Computed values

DFT (PBEsol) run on N at the coincidence interface of Ru(0001) with β-Si3N4(0001), one solute atom per 1.58 nm², matched at 25:3 surface cells, rotated by 30°, Si3N4 strained by 2.6% and 2.6% (remark: the same calculation in r2SCAN missed its lab check; an idealized interface, with no sites tried inside the Si3N4; the fracture surfaces are metastable; includes a transfer of charge that parted faces wouldn't have) finished: free-surface minus interface segregation energy per solute atom (Rice-Wang, negative = embrittling), with the solute on the Si3N4 fracture surface = 1.55 eV
DFT (PBEsol) run on rhenium impurity at the CSL Σ3 (112)[1-10] symmetric tilt boundary in face-centred cubic copper, solute concentration at the boundary of 1 atom/0.63 nm² (remark: only its sign in r2SCAN was checked against measurements) finished: Rice-Wang strengthening energy per solute atom (positive = strengthening, negative = embrittling), solute in its most stable site on either fracture surface = 0.12 eV
r2SCAN meta-GGA run on magnesium substituted for aluminum at the coincidence interface of RuAl(110) and oxygen-terminated alpha-quartz SiO2(0001), solute coverage 1 atom per 1.26 nm², 10:6 coincidence cell, 0° rotation, SiO2 strained 1.1% and -1% (remark: this method missed its lab check; an idealized interface, with no sites tried inside the SiO2; the partner has distorted; may not be fully relaxed; the host has moments that may be an artifact; the interface was relaxed in a higher electronic state; the conductor would break within itself first; the fracture surfaces are metastable; the bare oxygen-rich face may have a lower form) finished: free-surface minus interface segregation energy per solute atom (Rice-Wang, negative = embrittling), with the solute on the RuAl fracture surface = 0.19 eV, solute-induced change in the work of separation per unit area, with the solute left on the RuAl fracture surface = 0.02 J/m^2
r2SCAN meta-GGA run on Mo at the Ir(111)/TiN(111) coincidence interface with N-terminated TiN, solute coverage 1 atom per 1.02 nm², 16:13 coincidence cell, 13.9° rotation, TiN strained 0.8% and 0.8% (remark: this method missed its lab check; an idealized interface, with no sites tried inside the TiN) finished: free-surface minus interface segregation energy per solute atom (Rice-Wang, negative = embrittling), with the solute on the TiN fracture surface = 1.49 eV, solute-induced change in the work of separation per unit area, with the solute left on the TiN fracture surface = 0.23 J/m^2
RPBE run on Cu substituting for Al at the coincidence interface of Al3Sc(111) with N-terminated wurtzite AlN(000-1), one solute atom per 1.16 nm², matched at 4:13 surface cells, rotated by 13.9°, AlN strained by 3.2% and 3.2% (remark: the same calculation in r2SCAN missed its lab check; an idealized interface, with no sites tried inside the AlN; the conductor would break within itself first; the fracture surfaces are metastable) finished: free-surface minus interface segregation energy per solute atom (Rice-Wang, negative = embrittling), with the solute on the Al3Sc fracture surface = 0.00 eV
r2SCAN meta-GGA run on S at the (11-22)[1-100] symmetric tilt grain boundary in hcp Ru, one solute atom per 0.95 nm² (remark: only its sign was checked against measurements; the host has moments that may be an artifact) finished: Rice-Wang change in work of separation per solute atom, solute left in its as-cleaved position (negative if embrittling) = -3.32 eV, ΔW_sep per unit area, no solute redistribution after cleavage = -0.56 J/m^2
RPBE run on Y at the bcc Mo Σ11 (332)[1-10] symmetric tilt boundary, solute concentration at the boundary of 1 atom/0.93 nm² (remark: only its sign in r2SCAN was checked against measurements) finished: Rice-Wang strengthening energy per solute atom (positive = strengthening, negative = embrittling), solute in its most stable site on either fracture surface = -1.77 eV
r2SCAN meta-GGA run on interfacial P at coincident Ir(111)/w-AlN(000-1) (N-terminated), solute coverage 1 atom per 0.77 nm², 4:3 coincidence cell, 30° rotation, AlN strained 1% and 1% (remark: this method missed its lab check; an idealized interface, with no sites tried inside the AlN; the fracture surfaces are metastable; includes a transfer of charge that parted faces wouldn't have) finished: free-surface minus interface segregation energy per solute atom (Rice-Wang, negative = embrittling), with the solute on the AlN fracture surface = -1.38 eV, solute-induced change in the work of separation per unit area, with the solute left on the AlN fracture surface = -0.29 J/m^2
r2SCAN meta-GGA run on Mo at the coincidence interface of Cu(111) with Ti-terminated TiN(111), one solute atom per 0.66 nm², matched at 4:3 surface cells, rotated by 30°, TiN strained by -2.4% and -2.4% (remark: this method missed its lab check; an idealized interface, with no sites tried inside the TiN; the conductor would break within itself first) finished: free-surface minus interface segregation energy per solute atom (Rice-Wang, negative = embrittling), with the solute on the TiN fracture surface = 1.04 eV, solute-induced change in the work of separation per unit area, with the solute left on the TiN fracture surface = 0.25 J/m^2
r2SCAN meta-GGA run on fluorine at the coincidence-lattice interface between Ru(0001) and the Si-terminated (111) face of cubic 3C-SiC, solute coverage 1 atom per 0.76 nm², 4:3 coincidence cell, 30° rotation, SiC strained 1.4% and 1.4% (remark: this method missed its lab check; an idealized interface, with no sites tried inside the SiC) finished: Rice-Wang change in work of separation per solute atom, solute on the Ru fracture surface (negative if embrittling) = -2.00 eV, Δ(2γ_int), solute on the Ru fracture surface = -0.42 J/m^2
RPBE run on Ni incorporated on an interfacial Sc lattice site in a commensurate Al3Sc(111)/Ti(0001) heterostructure, solute coverage 1 atom per 0.87 nm², 1:4 coincidence cell, 0° rotation, Ti strained -1.6% and -1.6% (remark: the same calculation in r2SCAN missed its lab check; an idealized interface, with no sites tried inside the Ti; the conductor would break within itself first) finished: free-surface minus interface segregation energy per solute atom (Rice-Wang, negative = embrittling), with the solute on the Al3Sc fracture surface = 0.62 eV
r2SCAN meta-GGA run on Co_Ni substitutional defect at the coincidence-site interface of NiAl(110) and cubic (3C) SiC(111) with Si termination, solute coverage 1 atom per 1.16 nm², 10:14 coincidence cell, 10.9° rotation, SiC strained 1.4% and -0.6% (remark: this method missed its lab check; an idealized interface, with no sites tried inside the SiC) finished: free-surface minus interface segregation energy per solute atom (Rice-Wang, negative = embrittling), with the solute on the NiAl fracture surface = 0.25 eV, solute-induced change in the work of separation per unit area, with the solute left on the NiAl fracture surface = 0.03 J/m^2
DFT (PBEsol) run on substitutional C on N sites at the (11-21) twin boundary of WC-type TaN, solute concentration at the boundary of 1 atom/0.66 nm² (remark: not checked against measurements) finished: Rice-Wang strengthening energy per solute atom (positive = strengthening, negative = embrittling), solute in its most stable site on either fracture surface = -0.26 eV
DFT (PBEsol) run on Al substituting for Ni at the coincidence interface of Si-terminated NiSi2(111) with N-terminated TiN(111), one solute atom per 0.88 nm², matched at 7:12 surface cells, rotated by 10.9°, TiN strained by -2.8% and -2.8% (remark: the same calculation in r2SCAN missed its lab check; an idealized interface, with no sites tried inside the TiN; the conductor would break within itself first; the fracture surfaces are metastable) finished: free-surface minus interface segregation energy per solute atom (Rice-Wang, negative = embrittling), with the solute on the TiN fracture surface = -1.08 eV
RPBE run on P in place of Si at the WSi2(110) (tetragonal) / TaN(0001) (WC-type, Ta-terminated) coincidence interface, solute coverage 1 atom per 0.71 nm², 4:9 coincidence cell, 0.2° rotation, TaN strained 3.1% and 2.3% (remark: the same calculation in r2SCAN missed its lab check; an idealized interface, with no sites tried inside the TaN; the conductor would break within itself first) finished: free-surface minus interface segregation energy per solute atom (Rice-Wang, negative = embrittling), with the solute on the TaN fracture surface = -1.44 eV
DFT (PBEsol) run on magnesium impurity at the CSL Σ3 (112)[1-10] symmetric tilt boundary in face-centred cubic iridium, solute concentration at the boundary of 1 atom/0.72 nm² (remark: only its sign in r2SCAN was checked against measurements) finished: Rice-Wang strengthening energy per solute atom (positive = strengthening, negative = embrittling), solute in its most stable site on either fracture surface = -1.48 eV
DFT (PBEsol) run on fluorine incorporated interstitially at the coincidence phase boundary between (001)-oriented TiSi2 in the C54 structure and N-terminated, (111)-oriented TiN, a single solute atom per 1.38 nm², 7:19 in-plane cell ratio, misoriented by 4.2°, TiN strained -3.1%/-3.6%, shortest axis taken as a and longest as c (remark: the same calculation in r2SCAN missed its lab check; an idealized interface, with no sites tried inside the TiN; on the faces it's nearly two separate defects; the fracture surfaces are metastable; may depend strongly on the coverage; the conductor would break within itself first) finished: free-surface minus interface segregation energy per solute atom (Rice-Wang, negative = embrittling), with the solute on the TiSi2 fracture surface = -2.61 eV
r2SCAN meta-GGA run on Mo substitutional for Al at the θ-CuAl2 (211) twin boundary, solute concentration at the boundary of 1 atom/0.74 nm² (remark: not checked against measurements) finished: Rice-Wang change in work of separation per solute atom, solute left in its as-cleaved position (negative if embrittling) = 1.78 eV, ΔW_sep per unit area, no solute redistribution after cleavage = 0.39 J/m^2, E_seg^FS (substitutional in bulk CuAl2 → as-cleaved surface site, negative = bound) = 0.90 eV
DFT (PBEsol) run on Ru substituting for Sc at the coincidence interface of Al3Sc(111) with Ru(0001), one solute atom per 0.87 nm², matched at 3:13 surface cells, rotated by 16.1°, Ru strained by 2.7% and 2.7% (remark: the same calculation in r2SCAN missed its lab check; an idealized interface, with no sites tried inside the Ru; the conductor would break within itself first) finished: Rice-Wang change in work of separation per solute atom, solute on the Ru fracture surface (negative if embrittling) = 3.55 eV
DFT (PBEsol) run on substitutional Mo_Al at the coincidence boundary between NiAl (110) and N-terminated wz-AlN (000-1), solute coverage 1 atom per 0.93 nm², 8:11 coincidence cell, 12.4° rotation, AlN strained 3.7% and -2.7% (remark: the same calculation in r2SCAN missed its lab check; an idealized interface, with no sites tried inside the AlN; the conductor would break within itself first) finished: free-surface minus interface segregation energy per solute atom (Rice-Wang, negative = embrittling), with the solute on the NiAl fracture surface = -0.10 eV
RPBE+D4 run on Ni-doped Cu(111)/bilayer graphene coincidence interface, one solute atom per 0.66 nm², matched at 12:13 surface cells, rotated by 16.1°, graphene strained by -1.5% and -1.5% (remark: the same calculation in r2SCAN missed its lab check; an idealized interface, with no sites tried inside the graphene) finished: Rice–Wang ΔW_sep per solute atom (solute on the graphene fracture surface, < 0 if embrittling) = 4.05 eV
r2SCAN meta-GGA run on B_Si at the coincidence-site interface between C54 TiSi2(001) and bcc-Ta(110), area per solute atom 1.18 nm², surface unit cell ratio 6:15, rotation angle 10.7°, Ta strain 1.6% and 0.2%, axis convention a < b < c (remark: this method missed its lab check; an idealized interface, with no sites tried inside the Ta; may depend strongly on the coverage; the conductor would break within itself first) finished: free-surface minus interface segregation energy per solute atom (Rice-Wang, negative = embrittling), with the solute on the TiSi2 fracture surface = -0.35 eV, solute-induced change in the work of separation per unit area, with the solute left on the TiSi2 fracture surface = -0.05 J/m^2
r2SCAN meta-GGA run on scandium at the coincidence-lattice interface of molybdenum (110) with the aluminum-terminated (0001) face of α-phase Al2O3, solute coverage 1 atom per 0.77 nm², 11:4 coincidence cell, 7.1° rotation, Al2O3 strained 2.4% and -3.9% (remark: this method missed its lab check; an idealized interface, with no sites tried inside the Al2O3; the cell's two interfaces act on each other across the thin layer) finished: Rice-Wang change in work of separation per solute atom, solute on the Mo fracture surface (negative if embrittling) = 1.17 eV, Δ(2γ_int), solute on the Mo fracture surface = 0.24 J/m^2
DFT (PBEsol) run on Ti substituting for Co at the Σ5 (310)[001] symmetric tilt grain boundary in fluorite CoSi2, one solute atom per 0.89 nm² (remark: not checked against measurements; a lower, rearranged form isn't counted; the fracture surfaces are metastable) finished: Rice-Wang strengthening energy per solute atom (positive = strengthening, negative = embrittling), solute in its most stable site on either fracture surface = -0.85 eV
RPBE run on tungsten at the commensurate interface between Cu(111) and the Ta-terminated (0001) surface of trigonal Ta2N, solute coverage 1 atom per 0.72 nm², 13:9 coincidence cell, 13.9° rotation, Ta2N strained -1.2% and -1.2% (remark: the same calculation in r2SCAN missed its lab check; an idealized interface, with no sites tried inside the Ta2N; the conductor would break within itself first) finished: Rice-Wang change in work of separation per solute atom, solute on the Cu fracture surface (negative if embrittling) = 0.97 eV
DFT (PBEsol) run on Pd at the coincidence interface of Mo(110) with Ta-terminated WC-type TaN(0001), one solute atom per 1.05 nm², matched at 15:14 surface cells, rotated by 0.4°, TaN strained by 1.4% and -0.7% (remark: the same calculation in r2SCAN missed its lab check; an idealized interface, with no sites tried inside the TaN) finished: Rice-Wang change in work of separation per solute atom, solute on the Mo fracture surface (negative if embrittling) = -0.50 eV
r2SCAN meta-GGA run on Si→Ru substitution at the coincident-site-lattice interface of C54 TiSi2(001) and cubic 3C-SiC(111) (Si-terminated), a single solute atom per 0.59 nm², 3:7 in-plane cell ratio, misoriented by 10.7°, SiC strained 1.6%/1%, shortest axis taken as a and longest as c (remark: this method missed its lab check; an idealized interface, with no sites tried inside the SiC; may depend strongly on the coverage; includes a transfer of charge that parted faces wouldn't have) finished: free-surface minus interface segregation energy per solute atom (Rice-Wang, negative = embrittling), with the solute on the SiC fracture surface = 2.88 eV, solute-induced change in the work of separation per unit area, with the solute left on the SiC fracture surface = 0.78 J/m^2
RPBE run on Ta_Al at the Σ3 (111)[1-10] STGB in CsCl-type RuAl, solute concentration at the boundary of 1 atom/0.62 nm² (remark: not checked against measurements; the fracture surfaces are metastable) finished: Rice-Wang strengthening energy per solute atom (positive = strengthening, negative = embrittling), solute in its most stable site on either fracture surface = -0.62 eV
RPBE run on interstitial Cu at the Σ5 (310)[001] symmetric tilt grain boundary in rock-salt TiN, solute concentration at the boundary of 1 atom/0.57 nm² (remark: not checked against measurements) finished: Rice-Wang strengthening energy per solute atom (positive = strengthening, negative = embrittling), solute in its most stable site on either fracture surface = -0.88 eV
r2SCAN meta-GGA run on interstitial C at the Si-terminated CoSi2(111)/Si-terminated 3C-SiC(111) coincidence interface, solute coverage 1 atom per 1.10 nm², 9:13 coincidence cell, 13.9° rotation, SiC strained 1.5% and 1.5% (remark: this method missed its lab check; an idealized interface, with no sites tried inside the SiC; it's nearly two separate defects in one place; on the faces it's nearly two separate defects) finished: free-surface minus interface segregation energy per solute atom (Rice-Wang, negative = embrittling), with the solute on the CoSi2 fracture surface = 0.71 eV, solute-induced change in the work of separation per unit area, with the solute left on the CoSi2 fracture surface = 0.10 J/m^2
DFT (PBEsol) run on N at the Mo/β-Si3N4 coincidence phase boundary, (110) plane of Mo against (0001) plane of β-Si3N4, solute coverage 1 atom per 1.05 nm², 15:2 coincidence cell, 19.5° rotation, Si3N4 strained 3.6% and 1.5% (remark: the same calculation in r2SCAN missed its lab check; an idealized interface, with no sites tried inside the Si3N4; the fracture surfaces are metastable; the parted face has a broken bond, near which the guest sits; includes a transfer of charge that parted faces wouldn't have) finished: free-surface minus interface segregation energy per solute atom (Rice-Wang, negative = embrittling), with the solute on the Si3N4 fracture surface = 1.11 eV
DFT (PBEsol) run on Sc at the coincidence interface of Cu(111) with Ru(0001), one solute atom per 0.72 nm², matched at 13:12 surface cells, rotated by 16.1°, Ru strained by -2.7% and -2.7% (remark: the same calculation in r2SCAN missed its lab check; an idealized interface, with no sites tried inside the Ru; the conductor would break within itself first) finished: Rice-Wang change in work of separation per solute atom, solute on the Cu fracture surface (negative if embrittling) = 0.15 eV